DFT results

Within HSE06, orthorhombic V2P (space group Pnma) is found to have a near-Fermi-level density of states (DOS, window half-width ≈ 0.4 eV) of 0.526 states/eV per atom.
trigonal Pt3Ti2S3Se7 (space group P3m1) (+3.6% shear strain between [11-20] and [1-100]) was studied in r2SCAN+D3(BJ), where its near-Fermi-level density of states (DOS, window half-width ≈ 0.4 eV) equals 0.222 states/eV per atom, its strain energy equals 4.469 meV per atom and its shear stress σ_s equals 1.919 GPa.
Within PBEsol, Ba6NiAg (space group P-31c) is found to have a near-Fermi-level density of states (DOS, window half-width ≈ 0.4 eV) of 0.968 states/eV per atom, a Voigt–Reuss–Hill shear modulus of 7.17 GPa, a Hill-averaged Young's modulus of 18.12 GPa, a c11 of 22.86 GPa, a c12 of 7.87 GPa and a c13 of 7.06 GPa.
Within r2SCAN, monoclinic InBa2Te4 (space group P21/m) (+3% biaxial strain in the (001) plane, other dimensions held) is found to have a near-Fermi-level density of states (DOS, window half-width ≈ 0.4 eV) of 0.101 states/eV per atom, a strain energy of 12.77 meV per atom and an average in-plane stress (tensile positive) of 1.706 GPa.
Co8Fe4SnSi3 (space group Pm-3m) was studied in optB88-vdW+SOC, where its near-Fermi-level density of states (DOS, window half-width ≈ 0.4 eV) equals 1.137 states/eV per atom, its largest local spin magnetic moment μ_spin equals 2.695 Bohr magnetons and its magnitude of the largest atomic orbital magnetic moment equals 0.082 Bohr magnetons.
Within HSE06, orthorhombic Co5IrSc6 (space group Cmmm) (+1.5% uniaxial strain along [001]) is found to have a near-Fermi-level density of states (DOS, window half-width ≈ 0.4 eV) of 0.315 states/eV per atom, a spin polarization near the Fermi level of -3.88 % and a largest local spin magnetic moment μ_spin of 1.367 Bohr magnetons.
cubic InCr4Te8 (space group F-43m) (spins parallel) was studied in PBEsol, where its near-Fermi-level density of states (DOS, window half-width ≈ 0.4 eV) equals 0.329 states/eV per atom, its spin polarization near the Fermi level equals 59.91 % and its largest local spin magnetic moment μ_spin equals 2.914 Bohr magnetons.
Within LDA, monoclinic Ni3PdZr2HfSb4 (space group Pm) is found to have a near-Fermi-level density of states (DOS, window half-width ≈ 0.4 eV) of 0.497 states/eV per atom.
Within optB86b-vdW, monoclinic Zn3Ni7 (space group C2/m) (spins ferromagnetic) is found to have a near-Fermi-level density of states (DOS, window half-width ≈ 0.4 eV) of 1.068 states/eV per atom, a spin polarization near the Fermi level of -23.57 % and a largest local spin magnetic moment μ_spin of 0.300 Bohr magnetons.
Within LDA, MnFe5Al6 (space group P4/mmm) (+2.25% shear strain between [110] and [001]) is found to have a near-Fermi-level density of states (DOS, window half-width ≈ 0.4 eV) of 1.180 states/eV per atom, a spin polarization near the Fermi level of -46.01 % and a largest local spin magnetic moment μ_spin of 1.989 Bohr magnetons.
orthorhombic CdCu2SiS4 (space group Aem2) was studied in HSE06, where its near-Fermi-level density of states (DOS, window half-width ≈ 0.4 eV) equals 0.108 states/eV per atom.
Within PBEsol, ZrCo2Ge3 (space group I4/mmm) (-2% biaxial strain in the (001) plane) is found to have a near-Fermi-level density of states (DOS, window half-width ≈ 0.4 eV) of 0.663 states/eV per atom, a strain energy of 9.477 meV per atom and an average in-plane stress (tensile positive) of -4.745 GPa.
hexagonal PtMn3Nb2 (space group P63/mmc) was studied in HISS (remark: doubtful: it relaxed to a cell whose proportions differ from the given one's by over 8%), where its near-Fermi-level density of states (DOS, window half-width ≈ 0.4 eV) equals 0.492 states/eV per atom.
Within HSE06, Ti4CoNiAl5 (space group Pm) (-3% biaxial strain in the (010) plane) is found to have a near-Fermi-level density of states (DOS, window half-width ≈ 0.4 eV) of 0.377 states/eV per atom, a strain energy of 20.93 meV per atom and an average in-plane stress (tensile positive) of -7.752 GPa.
orthorhombic Ga3Al3Rh4Ir2 (space group Pmmm) (+1.6% uniaxial strain along [100]) was studied in v2-sregTM (remark: doubtful: the average over energy may be far from the value at the Fermi level itself, and can even change the other way), where its near-Fermi-level density of states (DOS, window half-width ≈ 0.4 eV) equals 0.348 states/eV per atom.
Within BEEF-vdW, In8Ge3 (space group C2/m) (+3.6% biaxial strain in the (001) plane) (remark: doubtful) is found to have a near-Fermi-level density of states (DOS, window half-width ≈ 0.4 eV) of 0.454 states/eV per atom.